Within RPBE ΔSCF on r²SCAN+rVV10 geometries, a Se atom (bonded to 2 H, and to Ir of the surface) of intact adsorbed H2Se on clean Ir(111) (coverage 0.98 per nm²) (remark: not checked against measurements; at best metastable, as a reacted form is lower) is found to have a shift in Se 3d5/2 core ionisation energy (binding energy plus adsorbate-free surface work function) relative to selenium attached to 2 H in H$_{2}$Se gas of -0.93 eV.